A substitutional In impurity (InAg) in face-centered cubic Ag (sublattice concentration 1/27) was studied in DFT (r2SCAN), where its substitution energy E_sub equals -0.15 eV. A Pb atom occupying a Nb lattice site (PbNb) in B2 Nb1 (space group P-3m1, No. 164) (sublattice concentration 1/18) was studied in hybrid DFT (HSE06), where its substitution energy E_sub equals 8.82 eV. A Hf atom occupying a Ti lattice site (HfTi) in Ge1 O6 Ti2 (space group P42/mnm, No. 136) (sublattice concentration 1/8) was studied in PET-OMat-S (machine-learned potential), where its substitution energy E_sub equals -1.29 eV. Within PET-OMat-S (machine-learned potential), a Zn atom occupying a Si lattice site (ZnSi) in S1 Si1 Zr1 (space group P4/nmm, No. 129) (sublattice concentration 1/8) is found to have a substitution energy E_sub of 0.93 eV.